formula, space group, case, theory, remark, result
hexagonal gallium nitride, -, "V_{Ga}-Be_{Ga}, charge -2, spin 1, about C1 symmetry, nucleus: N with 1 Be at 1.76 Å and 2 Ga at 1.92 to 1.93 Å, with the most spin", HSE, -, net p spin on the atom (in its PAW sphere) 0.551 electrons
oxygen vacancy near the interface of (0001)-oriented GaN with HfO₂, -, "GaN(000-1)/a-HfO₂, N face, interface 2, 1.9 Å into a-HfO₂, site coordinated by 2 Hf", HSE, one site in one model, "net spin moment (charge state +1) 1 μB; shortest distance across the vacancy, Hf-Hf (charge state +1) 3.17 Å; largest Hirshfeld spin of one atom, on Hf (charge state +1) 0.34 μB"
the reaction Ni(CH2CHCH2)2* → Ni(CH2CHCH2)(CH2CCH2)* + H* on Ni-terminated δ-Ni2Si(100) (axes b < a < c) precovered with 22.9 Ni per nm², -, 1.05 nm² cell, optB88-vdW//rev-vdW-DF2, "the same calculation in rev-vdW-DF2 missed its lab check on clean surfaces' barriers; the program warned about an electronic state; only an estimate, as no saddle converged", energy of the transition state relative to the gas-phase reactant -2.54 eV
fivefold site on the (100) surface of ScF₃, -, "reaction Sc(tfac)3* → Sc vacancy + Sc(tfac)3(g) (tfac = trifluoroacetylacetonate) at a top Sc atom (originally bonded to 5 F), cell area 1.62 nm²", HSE06-D3(BJ)//r2SCAN+rVV10, not checked against measurements; a state may be metastable; crowded by its periodic images; includes a rearrangement of the surface; the vacancy's form may be peculiar to r2SCAN+rVV10, desorption energy of the etch product 3.16 eV
bare Co(0001), -, "reaction AlMe* → Al* + Me* (further dissociation; following AlMe3 → AlMe2* + Me* and then AlMe2* → AlMe* + Me*; the grafted Al is bonded to three Co of the surface), 0.84 nm² cell", r2SCAN+rVV10, not checked against measurements, reaction energy 0.83 eV
orthorhombic (Pca2_1) Hf₀.₅Zr₀.₅O₂(001) ferroelectric capacitor with Mo(110) electrodes at zero bias, -, "8 cation planes thick, ordered alloy, bcc Mo strained to fit the film, abrupt single-domain model, polarization counted from cubic fluorite, with Nb in place of all the outermost cations and 1/2 O added for each outermost cation at its top interface, at the bottom electrode", PBEsol on r2SCAN+rVV10 geometries, the same calculation in r2SCAN+rVV10 missed its lab check; includes any change in the interface's bonding, change in the electron barrier on polarization switching (pointing away from the electrode minus toward it) 0.09 eV
Mo₃Al, Pm-3n, "point defect Sc_{Al}, rich limits from the elemental reference phases or the onset of spontaneous vacancy formation, neglecting secondary compound phases", optB86b-vdW on r2SCAN geometries, not checked against measurements, "solution energy (Mo-rich, Sc from bulk Sc) 0.69 eV; solution energy (Al-rich, Sc from bulk Sc) 1.60 eV"
YAG (YAG), -, "point defect Rh_{Y}, Δμi = 0 for all elements, relative to the elemental phases", r2SCAN with HSE06 band edges, not checked against measurements, formation energy with Fermi level in mid gap 9.87 eV; most stable charge with Fermi level in mid gap -1 e
clean RuAl(110) surface, -, "ordered monolayer of the thiol C8H18S (R-SH → RS* + ½ H2, R = octyl), packing density 3.19 molecules/nm², 2 per supercell", optB88-vdW on rev-vdW-DF2 geometries, not checked against measurements; r2SCAN+rVV10's magnetism here may be an artefact; noisy by about 0.05 eV, work function of the uncoated surface 4.92 eV
amorphous In-Ga-Zn oxide (In:Ga:Zn = 1:1:4), -, "O atom (bonded to 4 Zn; 3.35 Å from the defect) at interstitial H (charge +1; as a hydroxyl; nearest metals Zn at 2.4 Å, Zn at 2.4 Å, Zn at 2.5 Å, Zn at 2.7 Å and In at 2.7 Å)", r²SCAN, such values missed their lab check; a learned potential made the glass, quadrupole coupling C_Q of ¹⁷O 1.40 MHz; field-gradient asymmetry η 0.31
amorphous Ga₂O₃, -, "11 O atoms (those within 4 Å of the defect) at an O vacancy (charge +2; the missing O was bonded to 3 Ga; nearest metals Ga at 2.2 Å, Ga at 2.5 Å, Ga at 2.5 Å, Ga at 3.0 Å and Ga at 3.6 Å)", r²SCAN, "not checked against measurements; a learned potential made the glass; without the cell's charged background, about 0.2 eV higher per unit of positive charge", mean initial-state O 1s binding-energy shift (relative to the same atoms without the defect) 0.05 eV
zinc telluride, F-43m, "point defect C_{Zn}, charge state 0, defect concentration 1×10²⁰ cm⁻³, T = 300 K, within the RTA", PBEsol (partly with r2SCAN force constants) + T-matrix and Boltzmann transport, "the same calculation in r2SCAN missed its lab check; from a small supercell, whose images affect the defect strongly", phonon frequency (below which 50% of the heat is carried) 0.88 THz; phonon mean free path (below which 50% of the heat is carried) 310 nm